formula & system & functional & remark & result \\
\hline
junction between K0.5Ag0.5Ta0.5Nb0.5O3 and bismuth scandate, (001) orientation, at the in-plane lattice constant of K0.5Ag0.5Ta0.5Nb0.5O3 & - & a dielectric-dependent hybrid with spin–orbit coupling & this method failed a lab check: barrier for electrons & conduction band offset of BiScO3 with respect to K0.5Ag0.5Ta0.5Nb0.5O3 0.830 eV \\
indium (101)/Al2SiO5 (001) & - & r²SCAN+rVV10 with HSE06 band edges & - & n-type Schottky barrier 3.10 eV \\
cubic Co2FeSi (110)/cubic LaRh2 (110) junction & - & r²SCAN+rVV10 & - & W_sep 3.51 J/m²; shortest interatomic distance across the interface 2.35 Å; contact potential V_c 1.16 eV \\
tetragonal dihafnium silicide (211)/rhombohedral Ba2NF (10-14) junction & - & r²SCAN+rVV10 & this method failed a lab check: work of separation & W_sep 1.88 J/m² \\
silicon (110)/cobalt disilicide interface, with B segregation & - & DFT-r2SCAN & - & interfacial energy σ 1.21 J/m² \\
orthorhombic Ag2GeS3 (100)/tetragonal praseodymium oxytelluride (101) junction & - & r²SCAN+rVV10 & - & W_sep 1.00 J/m²; shortest interatomic distance across the interface 2.29 Å; interface dipole 2.39 eV \\
tetragonal La2Pd2O5 (100) with an orthorhombic AuSn4 (001) overlayer & - & r²SCAN+rVV10 with HSE06 band edges & this method failed a lab check: a barrier's change between two metals on one substrate & n-type Schottky barrier 0.58 eV; p-type Schottky barrier 2.28 eV \\
nitrogen impurity on the Si site at a rough Si(001)/SiO2 interface & 1.69×10¹⁴ per cm² & DFT-r2SCAN & another sort of site lies lower; the reference site may not be converged; a lone dopant may differ; an idealized interface; this method failed its lab check & impurity energy at the interface relative to the Si interior -1.80 eV \\
I-42d CuAlTe2(110) on P-4m2 AlInAs2(112) [zincblende (110)], fit 2 & - & DFT-HSE06 & not checked against measurements & valence band offset of CuAlTe2 with respect to AlInAs2 0.23 eV; conduction band offset of CuAlTe2 with respect to AlInAs2 0.93 eV \\
silicon (110)/rhodium silicide interface, with As segregation & - & DFT-r2SCAN & - & interfacial energy σ 1.07 J/m² \\
cubic cadmium telluride (110)/rhombohedral Ba3As2O8 (01-12) junction & - & r²SCAN+rVV10 & - & W_sep 0.44 J/m²; shortest interatomic distance across the interface 2.23 Å; interface dipole 1.07 eV \\
cadmium sulfide (000-1)/silver interface & - & DFT-r2SCAN & - & interfacial energy σ 0.65 J/m² \\
Ni2Si on Si(110), with segregated Ga & - & DFT-r2SCAN & - & interfacial energy σ 0.98 J/m² \\
cubic Co2FeAl (100)/tetragonal Bi2OS2 (001) junction & - & r²SCAN+rVV10 & this method failed a lab check: work of separation & W_sep 2.53 J/m² \\
CuPd (110)/lead tungstate (101) & - & r²SCAN+rVV10 with HSE06 band edges & - & n-type Schottky barrier 2.29 eV \\
cubic copper (100)/monoclinic alumina (100) junction & - & r²SCAN+rVV10 & this method failed a lab check: work of separation & W_sep 0.62 J/m² \\
cubic TbHg (110)/cubic YNiBi (110) junction & - & r²SCAN+rVV10 & - & shortest interatomic distance across the interface 2.73 Å; interface dipole 0.16 eV \\
zinc selenide (001)/calcium interface & - & r²SCAN with HSE06 band edges & this method failed a lab check: a barrier's change between two contacts on one III–V crystal; this method failed a lab check: a barrier's change between two nitrides or other such compounds on Si or Ge & n-type Schottky barrier -0.23 eV; p-type Schottky barrier 2.53 eV \\
AlGaAs2 (001)/TiRe interface & - & DFT-r2SCAN & - & interfacial energy σ 0.25 J/m² \\
beryllium telluride (001)/hafnium monosilicide interface & - & DFT-r2SCAN & - & interfacial energy σ 1.35 J/m² \\
WNi4 on CdS(000-1) & - & r²SCAN with HSE06 band edges & this method failed its lab check & n-type Schottky barrier 1.53 eV; p-type Schottky barrier 0.64 eV \\
VPt3 on AlGaN2(000-1) & - & r²SCAN with HSE06 band edges & this method failed its lab check & n-type Schottky barrier 2.28 eV; p-type Schottky barrier 1.90 eV \\
hexagonal barium nickelate (10-10)/monoclinic tantalum pentoxide (100) heterojunction & - & r²SCAN+rVV10 with HSE06 band edges & - & valence band offset of BaNiO3 with respect to Ta2O5 0.69 eV; conduction band offset of BaNiO3 with respect to Ta2O5 -0.80 eV \\
Bi_Si at the C54-TiSi2(010)/Si(001) interface & 1.35×10¹⁴ per cm² & DFT-HSE06 & an idealized interface; the same calculation in r2SCAN failed its lab check & Δφ_Bn, doped minus clean interface -0.10 eV \\